DFT results

Q: What does r2SCAN+rVV10 give for MoB (001) [I4$_1$/amd]/GeO$_2$ (100) [P4$_2$/mnm]?
A: The minimum distance across the interface d$_{min}$ is 1.44 Å and the dipole potential step across the interface is -1.72 eV.

Q: What does r2SCAN+rVV10 give for InI (111) [Cmcm]/SrCuAs (10$\bar{1}$2) [P6$_3$/mmc]?
A: The separation work is 0.920 J/m2, the minimum distance across the interface d$_{min}$ is 2.73 Å and the dipole potential step across the interface is 0.717 eV.

Task: estimate the r2SCAN+rVV10 result for SrF$_2$ (111) [Fm$\bar{3}$m]/SiO$_2$ (001) [I$\bar{4}$2d].
Answer: minimum distance across the interface d$_{min}$ 1.62 Å and dipole potential step across the interface -3.47 eV

Q: What does r2SCAN+rVV10 give for Fm-3m MgO(100) on P42/nmc ZrO2(001)?
A: The separation work is 0.563 J/m2, the minimum distance across the interface d$_{min}$ is 2.12 Å and the dipole potential step across the interface is -0.713 eV.

Q: What does r2SCAN+rVV10 with HSE06 band edges give for P41212 SiO2(100) on Pnma SrGd2O4(001) (remark: 4f levels left out)?
A: The VBO (SiO$_2$ relative to SrGd$_2$O$_4$) is -1.10 eV and the CBO (SiO$_2$ relative to SrGd$_2$O$_4$) is 1.37 eV.

Task: estimate the r2SCAN+rVV10 with HSE06 band edges result for Fm-3m BaF2(111) on P63/mmc LaSeF(10-12), fit 2.
Answer: VBO (BaF$_2$ relative to LaSeF) -5.02 eV and CBO (BaF$_2$ relative to LaSeF) 1.37 eV

Task: estimate the HSE06+SOC result for In$_{0.5625}$Al$_{0.3125}$Ga$_{0.125}$As/In$_x$Al$_{1-x}$As (x = 0.5625) on a (001) InP substrate.
Answer: CBO (In$_{0.5625}$Al$_{0.4375}$As relative to In$_{0.5625}$Al$_{0.3125}$Ga$_{0.125}$As) 0.157 eV, VBO (In$_{0.5625}$Al$_{0.3125}$Ga$_{0.125}$As relative to In$_{0.5625}$Al$_{0.4375}$As) 0.0674 eV, calculated energy gap of In$_{0.5625}$Al$_{0.3125}$Ga$_{0.125}$As 1.07 eV and calculated energy gap of In$_{0.5625}$Al$_{0.4375}$As 1.29 eV

Task: estimate the r2SCAN+rVV10 result for Ti3CN [R3m].
Answer: mean atomic volume 11.5 Å³/atom

Q: What does r2SCAN+rVV10 give for ZnS (111)B [F$\bar{4}$3m]/GaSe (0001) [P6$_3$/mmc], fit 2?
A: The separation work is 0.470 J/m2, the minimum distance across the interface d$_{min}$ is 2.47 Å and the dipole potential step across the interface is 0.715 eV.

Task: estimate the r²SCAN result for Ti$_3$In [Pm$\bar{3}$m, no. 221].
Answer: G-modulus 42 GPa and Young's modulus 110 GPa

Q: What does r2SCAN+rVV10 with HSE06 band edges give for P63/mmc Nb2GaC(0001) on P63/mmc BN(0001) (remark: this method failed a lab check: a barrier's change between two metals on one substrate)?
A: The electron Schottky barrier is 2.20 eV and the hole Schottky barrier is 3.32 eV.

Task: estimate the r2SCAN+rVV10 result for ML WS$_2$ contacted by CuZn (110).
Answer: unrelaxed W$_{sep}$ 0.503 J/m2, height of the monolayer above the substrate surface 2.60 Å, work function Φ of the contact 4.74 eV and vacuum level with the sheet relative to that without it -0.335 eV